HSE06 run on SrY₄Si₃O₁₃ (space group P1) finished: calculated least direct gap = 5.98 eV, calculated band gap with spin-orbit coupling = 5.98 eV
HSE06 run on tetragonal beta-Bi₂O₃ finished: calculated least direct gap = 2.86 eV, density = 8.73 g/cm³, energy above competing phases = 12 meV/atom [measured: band gap = 2.58 eV (β, tetragonal), density = 9.14 g/cm³ (β, tetragonal)]
HSE06 run on SbO₂(OH)·H₂O (space group Pc) finished: calculated least direct gap = 4.44 eV
HSE06 run on ordered In₀.₅Ga₀.₅S (space group R3m) finished: calculated least direct gap = 1.94 eV, calculated band gap with spin-orbit coupling = 1.94 eV